Computed values

With DFT (r2SCAN), we obtain for the (230) surface plane of CdCu2SiTeS3 (space group Pmn21) a specific surface energy of 0.32 J/m².
Calculations on cryolite-type potassium hexafluoroyttrate (space group P21/c) with r2SCAN+rVV10 yield a bulk modulus of 37 GPa.
Calculations on V2NiTe2O10 (space group P-1) with PBEsol+DMFT at 600 K yield a proportion of states on the magnetic ions at the poorer edge of the DMFT band gap, defined as 0 if the gap is absent or set by a broad band of 1 %.
Calculations on ordered ZnTe0.5S0.5 (space group Cm) with DFT (r2SCAN) yield a calculated density of 5.08 g/cm^3, a formation energy with respect to competing phases of 50 meV atom⁻¹ and a cohesive energy per atom of 2.77 eV/atom.
With AFQMC on cohesion (with the RPA's size correction), we obtain for palmierite-type strontium phosphate an E_coh (AFQMC) of 5.79 eV/atom and a ratio of the correlation contribution to the total cohesive energy of 34 %.
Calculations on the (221) surface plane of CuNi3 (space group Pm-3m) with DFT (r2SCAN) yield a specific surface energy of 2.23 J/m².
With DFT (r2SCAN), we obtain for molybdenum(III) oxide (space group R-3c) a magnetization M of 0.00 Bohr magnetons per atom.
Calculations on Ta5Sr3O15 (space group P4/mbm) with PBEsol+DMFT at 600 K, paramagnetic yield an effective mass enhancement from dynamical mean-field theory of 1.07, a linear specific-heat coefficient γ (DMFT, per f.u.) of 8.4 mJ/(mol K²), an instantaneous local moment from dynamical mean-field theory of 1.327 Bohr magnetons, a DMFT local moment m_loc on long timescales of 0.07 Bohr magnetons and a calculated paramagnetic-phase band gap from dynamical mean-field theory of 0.0 eV.